Simulation summary

antipolar orthorhombic (Pbca) HfO2 co-doped with 3.12 cat.% Ba and 6.25 cat.% Ta, zero external stress, random alloy modelled by one Hf29Ta2BaO64 SQS
functional: HSE06 on r2SCAN+rVV10 geometries
remark: not checked against measurements
calculated band gap (counting any defect levels): 4.89 eV

BaZrO3 in the perovskite structure with 1 Ga and 1 F substituting for Zr and O, respectively, per 8 f.u., lowest in energy of the arrangements tried, cell shape and volume relaxed, space group P4
functional: DD-PBE0 on r2SCAN+rVV10 geometries
remark: not checked against measurements
calculated band gap: 5.08 eV

a bilayer of HfSSe (Se-Hf-S from the bottom) on GaSe in AbbA BaC stacking, sites lettered from the bottom, anions in capitals, strained to a common lattice
functional: HSE06 on r2SCAN+rVV10 geometries
remark: not checked against measurements
calculated band gap: 1.42 eV

P21/c monoclinic phase of ZrO2 with Ho dopants at 6.25% of cation sites and charge-neutralizing O vacancies at 1.56% of sites, zero external stress, random alloy modelled by one Zr30Ho2O63 SQS
functional: PBEsol
remark: not checked against measurements; 4f levels left out
calculated band gap (counting any defect levels): 3.59 eV

polar orthorhombic (Pca21) HfO2 with Sc on 12.5% of the cation sites and compensating vacancies on 3.12% of the O sites, in-plane cell vectors of the polar phase's (111) plane scaled by +2% biaxial strain, own orientation of lowest energy, one special quasi-random Hf28Sc4O62 cell
functional: r2SCAN
remark: not checked against measurements
calculated band gap (counting any defect levels): 4.18 eV

PtSSe (S-Pt-Se from the top) on SnS2 in the AbC BcA stacking, stacking written from the bottom layer up, anion sites capitalized, lattice mismatch fully accommodated by strain
functional: HSE06 on r2SCAN+rVV10 geometries
remark: not checked against measurements
calculated band gap: 1.26 eV

polar orthorhombic (Pca21) Hf0.5Zr0.5O2 with Sr on 6.25% of the cation sites and compensating vacancies on 3.12% of the O sites, (001) film at +2% biaxial strain, one quasi-random Hf15Zr15Sr2O62 cell
functional: HSE06 on r2SCAN+rVV10 geometries
remark: not checked against measurements
calculated band gap (counting any defect levels): 5.01 eV

P21/c monoclinic phase of HfO2 with Y dopants at 12.5% of cation sites and charge-neutralizing O vacancies at 3.12% of sites, in-plane cell vectors of the polar phase's (001) plane scaled by -2% biaxial strain, own orientation of lowest energy, one special quasi-random Hf28Y4O62 cell
functional: LDA
remark: not checked against measurements
calculated band gap (counting any defect levels): 3.70 eV

layered hexagonal AlN alloyed with In and Y (12.5% and 12.5% of the cation sublattice, respectively), flat layers imposed, zero external stress, random alloy modelled by one Al36In6Y6N48 SQS
functional: HSE06 on r2SCAN+rVV10 geometries
remark: this method missed its lab check
calculated band gap (counting any defect levels): 3.11 eV

zinc blende GaN co-doped with 25% Zn and 25% Sn on the cation sites, zero external stress, random alloy modelled by one Ga24Zn12Sn12N48 SQS
functional: r2SCAN+rVV10
remark: the same calculation in HSE06 missed its lab check
calculated band gap (counting any defect levels): 0.36 eV

layered hexagonal AlN alloyed with Ga and La (4.17% and 4.17% of the cation sublattice, respectively), flat layers imposed, zero external stress, random alloy modelled by one Al44Ga2La2N48 SQS
functional: HSE06 on r2SCAN+rVV10 geometries
remark: this method missed its lab check
calculated band gap (counting any defect levels): 3.91 eV

5-layer stack of H-MoTe2 in AbA BcB AbA CaC AbA stacking, bottom-up stacking notation, uppercase anions
functional: HSE06 on r2SCAN+rVV10 geometries
remark: not checked against measurements
calculated band gap: 1.32 eV

bilayer of H-MoSTe (S-Mo-Te from the bottom) in AbA CbC stacking, bottom-up stacking notation, uppercase anions
functional: HSE06 on r2SCAN+rVV10 geometries
remark: not checked against measurements; rough, as the gap is nearly or fully closed
calculated band gap: 0.14 eV

polar orthorhombic (Pca21) ZrO2 with uncompensated vacancies on 3.12% of the O sites, (001) film at 0% biaxial strain, Zr32O62 cell, uniform polarization reversal through the tetragonal structure
functional: HSE06 on r2SCAN+rVV10 geometries
calculated band gap (at the transition state): 1.97 eV

antipolar orthorhombic (Pbca) Hf0.5Zr0.5O2 doped with 3.12 cat.% Sr, charge-compensated by oxygen vacancies on 1.56% of the O sites, in-plane cell vectors of the polar phase's (001) plane scaled by +3% biaxial strain, own orientation of lowest energy, one special quasi-random Zr16Hf15SrO63 cell
functional: HSE06 on r2SCAN+rVV10 geometries
remark: not checked against measurements
calculated band gap (counting any defect levels): 5.47 eV

layered hexagonal GaN alloyed with Mg and Hf (16.7% and 16.7% of the cation sublattice, respectively), flat layers imposed, Ga32Mg8Hf8N48 SQS supercell, one configuration, coherent with wurtzite (0001) at 0% biaxial strain
functional: PBEsol
remark: the same calculation in HSE06 missed its lab check
calculated band gap (counting any defect levels): 1.51 eV

Hf0.5Zr0.5O2 (polar orthorhombic, No. 29) doped with Ge and Ce on 3.12% and 3.12% of the cation sites respectively, zero external stress, random alloy modelled by one Hf15Zr15GeCeO64 SQS
functional: r2SCAN
remark: not checked against measurements
calculated band gap (counting any defect levels): 2.32 eV

Mg/Ta co-doped tetragonal HfO2 (P42/nmc) with 3.12% Mg and 6.25% Ta on the cation sites, zero external stress, random alloy modelled by one Hf29Ta2MgO64 SQS
functional: LDA
remark: not checked against measurements
calculated band gap (counting any defect levels): 3.90 eV

HfO2 (polar orthorhombic, No. 29) doped with Si and Sn on 6.25% and 6.25% of the cation sites respectively, stress-free, single Hf28Si2Sn2O64 special quasirandom structure, collective polarization reversal through the Pbcm intermediate with oxygen crossing the cation planes
functional: HSE06 on r2SCAN+rVV10 geometries
remark: the polar phase is strongly distorted
calculated band gap (at the transition state): 5.21 eV

bilayer of BiTeI (Te-Bi-I from the bottom) in AbC BcA stacking, bottom-up stacking notation, uppercase anions
functional: HSE06 on r2SCAN+rVV10 geometries
remark: not checked against measurements
calculated band gap: 1.67 eV

polar orthorhombic (Pca21) Hf0.5Zr0.5O2 with Al on 6.25% of the cation sites and H on 3.12% of the anion sites, zero external stress, random alloy modelled by one Hf15Zr15Al2O62H2 SQS
functional: HSE06 on r2SCAN+rVV10 geometries
remark: not checked against measurements
calculated band gap (counting any defect levels): 5.52 eV

polar orthorhombic (Pca21) HfO2 with Nd on 6.25% of the cation sites and compensating vacancies on 1.56% of the O sites, (111) film, -2% biaxial strain, one Hf30Nd2O63 SQS, lowest-barrier unconstrained switching path found, 32 f.u.
functional: HSE06 on r2SCAN+rVV10 geometries
remark: 4f levels left out
calculated band gap (at the transition state): 5.01 eV

layered hexagonal AlN alloyed with Be and Ge (8.33% and 8.33% of the cation sublattice, respectively), flat layers imposed, zero external stress, random alloy modelled by one Al40Be4Ge4N48 SQS
functional: HSE06 on r2SCAN+rVV10 geometries
remark: this method missed its lab check
calculated band gap (counting any defect levels): 3.74 eV

a bilayer of GaSe-type Ga2SSe (S-Ga-Ga-Se from the bottom) on GaSe in AbbA CbbC stacking, sites lettered from the bottom, anions in capitals, strained to a common lattice
functional: HSE06 on r2SCAN+rVV10 geometries
remark: not checked against measurements
calculated band gap: 2.46 eV

bilayer ZnBr2 of CdI2 type with parallel layers in AbC/AbC stacking, bottom-up stacking notation, uppercase anions
functional: HSE06 on r2SCAN+rVV10 geometries
remark: not checked against measurements
calculated band gap: 4.74 eV

polar orthorhombic (Pca21) Hf0.5Zr0.5O2 with Ba on 3.12% of the cation sites and compensating vacancies on 1.56% of the O sites, in-plane cell vectors of the polar phase's (001) plane scaled by +2% biaxial strain, own orientation of lowest energy, one special quasi-random Zr16Hf15BaO63 cell
functional: HSE06 on r2SCAN+rVV10 geometries
remark: not checked against measurements
calculated band gap (counting any defect levels): 5.40 eV

antipolar orthorhombic (Pbca) Hf0.5Zr0.5O2 with Lu on 6.25% of the cation sites and compensating vacancies on 1.56% of the O sites, clamped to the polar phase's (111) plane at +2% biaxial strain, in its own lowest orientation, one quasi-random Hf15Zr15Lu2O63 cell
functional: r2SCAN+rVV10
remark: not checked against measurements
calculated band gap (counting any defect levels): 4.03 eV

Hf0.5Zr0.5O2 in the antipolar Pbca structure with a cation-site Ti doping level of 12.5%, in-plane cell vectors of the polar phase's (111) plane scaled by +2% biaxial strain, own orientation of lowest energy, one special quasi-random Hf14Zr14Ti4O64 cell
functional: r2SCAN
remark: not checked against measurements
calculated band gap (counting any defect levels): 3.21 eV

polar orthorhombic (Pca21) ZrO2 with Lu on 6.25% of the cation sites and compensating vacancies on 1.56% of the O sites, (111)-oriented film at 0% epitaxial strain, biaxial, one Zr30Lu2O63 special quasirandom structure, uniform switching in which polar layers become spacers and vice versa
functional: HSE06 on r2SCAN+rVV10 geometries
calculated band gap (at the transition state): 5.21 eV

P21/c monoclinic phase of Hf0.25Zr0.75O2 with Ba dopants at 3.12% of cation sites and charge-neutralizing O vacancies at 1.56% of sites, zero external stress, random alloy modelled by one Zr24Hf7BaO63 SQS
functional: HSE06
remark: not checked against measurements
calculated band gap (counting any defect levels): 5.33 eV

(110) MgO/ZnO superlattice in the rock-salt structure, 2 and 1 cation planes in turn, stress-free, space group Immm
functional: LDA
remark: not checked against measurements
calculated band gap: 3.11 eV

B1-phase AlN with B occupying 8.33% and Y occupying 8.33% of cation sites, zero external stress, random alloy modelled by one Al40B4Y4N48 SQS
functional: HSE06 on r2SCAN+rVV10 geometries
remark: this method missed its lab check
calculated band gap (counting any defect levels): 4.12 eV